Computed values

RuCo2IrRh2Al6 (No. 25), Pmm2 ordering, 50% unlike pairs; MACE-MPA-0 (machine-learned potential); E − E(Pmm2 order, 33% unlike pairs) 3.174 meV/atom